We ran GGA-PBEsol on orthorhombic La$_2$Ce$_2$TiN$_5$ [Immm, orthorhombic] and found that its shear modulus is 77 GPa and its Young's modulus is 194 GPa.

When tetragonal Mg$_3$BN$_3$ (magnesium boron nitride) [P4/mmm, tetragonal] is calculated with r²SCAN, the electronic permittivity by r2SCAN is 4.65.

When orthorhombic CrSiTeO$_8$ [C222$_1$, orthorhombic] is calculated with r2SCAN+rVV10, the volume is 15 Å³ per atom.

When GdAl2 [Fd-3m] (elements: metals) is calculated with r²SCAN, the energy of the cheapest swap of two unlike atoms is 3.75 eV.

We ran r2SCAN+rVV10 on the rhombohedral NaAcTe$_2$ (0001) surface [R$\bar{3}$m, rhombohedral] (remark: about 0.9 eV more on a face of like energy) and found that its semilocal ionisation energy is 4.08 eV and its semilocal electron affinity is 2.14 eV.

We ran r2SCAN+rVV10 on triclinic Na$_5$Li(C$_2$O$_4$)$_3$ [P$\bar{1}$, triclinic] and found that its energy of formation is -1.7 eV per atom.

When monoclinic SmBO$_3$ (samarium borate) [C2/c, monoclinic] is calculated with r²SCAN (remark: 4f levels left out), the calculated band gap is 5.4 eV.

We ran r²SCAN on orthorhombic CeNiIn$_2$ [Cmcm, orthorhombic] and found that its net moment is 0.3 μB per atom.